Simulation summary

Task: estimate the HSE06 ΔSCF on r²SCAN+rVV10 geometries result for a surface N atom (bonded to H and 2 Si; 0.3 Å below the adsorbate-free surface's top heavy atom) beside reacted Ta(NMe2)5 (split into C8H23N4Ta (on N and Si), H (on N) and C2H6N (on Si)) on bare (0001) β-Si₃N₄ (coverage = 0.67/nm2) (remark: its lab check passed, but had no case like this; the surface is metastable, as it has a lower form; other products may be lower).
Answer: E_B(N 1s) (adsorbate-free surface E_vac = 0, calibrated to one experimental line) 403.44 eV and N 1s BE shift from the substrate signal 0.79 eV

Q: What does PBEsol ΔSCF on r²SCAN+rVV10 geometries give for an N atom (bonded to 2 C and Si, and to Hf of the surface; one of 2 alike) of intact adsorbed SiH(NMe2)3 on surface-fluorinated (1̄11)-oriented monoclinic HfO₂ (fluorine areal density 18.3 nm⁻²) (coverage = 0.76/nm2) (remark: its lab check passed, but had no case like this; the surface is metastable, as it has a lower form; a bond of the surface opens)?
A: The E_B(N 1s) (adsorbate-free surface E_vac = 0, calibrated to one experimental line) is 406.65 eV.

Q: What does r²SCAN ΔSCF on r²SCAN+rVV10 geometries give for an N atom (in C4H12NSi; bonded to 2 C and Si, and to Zn of the surface) of the adsorbed product of the step SiH2(NEt2)2 → SiH2(NEt2)* + NEt2* on bare wurtzite ZnO(10-10) (coverage 0.75 per nm²) (remark: its lab check passed, but had no case like this; the product may have lower forms)?
A: The E_B(N 1s) (adsorbate-free surface E_vac = 0, calibrated to one experimental line) is 404.62 eV.

Task: estimate the PBEsol ΔSCF on r²SCAN+rVV10 geometries result for an N atom (in C6H16HfN2; bonded to 2 C and Hf) of the adsorbed product of the step O-H* + O-Hf(NEtMe)3* → (O)2Hf(NEtMe)2* + HNEtMe (earlier: Hf(NEtMe)4 binds at O-H and loses NEtMe as HNEtMe) on hydroxylated monoclinic ZrO2(001), with 7.5 bridging OH per nm² (coverage 0.93 per nm²) (remark: its lab check passed, but had no case like this; the product may have lower forms).
Answer: E_B(N 1s) (adsorbate-free surface E_vac = 0, calibrated to one experimental line) 402.73 eV

Task: estimate the r²SCAN ΔSCF on r²SCAN+rVV10 geometries result for an N atom (in NH2; bonded to 2 H, and to 2 W of the surface) of the adsorbed product of the step NH3 → NH2* + H* (NH3 dissociates at a bond to H) on W(110), with half a layer of O in threefold hollows (2×1) (coverage 0.88 per nm²) (remark: its lab check passed, but had no case like this; the product may have lower forms).
Answer: BE(N 1s) relative to the Fermi edge with single-line experimental calibration 398.16 eV

Task: estimate the r²SCAN ΔSCF on r²SCAN+rVV10 geometries result for an N atom (bonded to 2 H and C, and to Ir of the surface) of intact adsorbed MeNH2 on bare Ir(111) (coverage 0.98 per nm²) (remark: its lab check passed, but had no case like this).
Answer: BE(N 1s) relative to the Fermi edge with single-line experimental calibration 399.94 eV

Q: What does PBEsol ΔSCF on r²SCAN+rVV10 geometries give for an N atom (in C8H26N4Sn; bonded to 2 C and Sn; accepting an H bond from O) of reacted Sn(NMe2)4 (turned into C8H26N4Sn (with H2 from the slab, on Ge)) on Si₀.₅Ge₀.₅(100) with Si–OH and Ge–H on every dimer, alternating sides along the dimer row (coverage = 0.82/nm2) (remark: its lab check passed, but had no case like this; one random arrangement of the alloy; other products may be lower)?
A: The E_B(N 1s) (adsorbate-free surface E_vac = 0, calibrated to one experimental line) is 403.04 eV.

Task: estimate the r²SCAN ΔSCF on r²SCAN+rVV10 geometries result for an N atom (bonded to 2 C and Si, and to Pd of the surface; one of 2 alike) of intact adsorbed SiMe2(NMe2)2 on bare Pd(111) (coverage 0.95 per nm²) (remark: its lab check passed, but had no case like this).
Answer: BE(N 1s) relative to the Fermi edge with single-line experimental calibration 399.13 eV

Task: estimate the PBEsol ΔSCF on r²SCAN+rVV10 geometries result for an N atom (in a molecule with no bond to the surface; bonded to 2 H and Si; accepting an H bond from O, donating an H bond to O) of intact adsorbed SiMe3(NH2) on hydroxylated α-cristobalite SiO₂(101) (single silanols, 4.9 OH/nm²) (coverage = 0.61/nm2) (remark: its lab check passed, but had no case like this).
Answer: E_B(N 1s) (adsorbate-free surface E_vac = 0, calibrated to one experimental line) 404.36 eV

Q: What does r²SCAN ΔSCF on r²SCAN+rVV10 geometries give for an N atom (bonded to 3 Si of the surface) of reacted NF3 (split into N (on Si) and 3 × F (on Si)) on Si(100)-(2×1):F with F–Si–Si–F dimers (coverage = 0.85/nm2) (remark: other products may be lower)?
A: The E_B(N 1s) (adsorbate-free surface E_vac = 0, calibrated to one experimental line) is 404.02 eV.

Q: What does HSE06 ΔSCF on r²SCAN+rVV10 geometries give for a surface N atom (bonded to 3 H and Al; donating 2 H bonds to Cl, donating an H bond to N; 0.1 Å above the adsorbate-free surface's top heavy atom) beside the adsorbed product of the step N-H* + TiCl4 → N-TiCl3* + HCl on AlN(10-10), with one NH2 on each top Al and one H on each top N (coverage 1.08 per nm²) (remark: its lab check passed, but had no case like this; the product may have lower forms)?
A: The E_B(N 1s) (adsorbate-free surface E_vac = 0, calibrated to one experimental line) is 404.14 eV and the N 1s BE shift from the substrate signal is 3.20 eV.

Q: What does PBEsol ΔSCF on r²SCAN+rVV10 geometries give for an N atom (bonded to C and W, and to Mo of the surface; one of 2 alike) of intact adsorbed W(NtBu)2(NMe2)2 on pristine Mo(110) (coverage = 0.65/nm2) (remark: its lab check passed, but had no case like this; partly dissociated, with a bond stretched by over 18%; at best metastable, as a reacted form is lower)?
A: The BE(N 1s) relative to the Fermi edge with single-line experimental calibration is 397.18 eV.